* amorphous Hf51Al20Y15La14 oxide: r2SCAN+rVV10 (remark: a learned potential made the glass) harmonic heat capacity (100 K) 0.139 J/(g K), harmonic heat capacity (150 K) 0.207 J/(g K), harmonic heat capacity (200 K) 0.261 J/(g K), harmonic heat capacity (250 K) 0.301 J/(g K), harmonic heat capacity (300 K) 0.330 J/(g K), harmonic heat capacity (400 K) 0.368 J/(g K)
* amorphous Si73Ca16Al11 oxide: r2SCAN+rVV10 (remark: a learned potential made the glass) mean Born charge (Al) 2.64 e, mean Born charge (Ca) 2.33 e, mean Born charge (O) -1.66 e, mean Born charge (Si) 3.15 e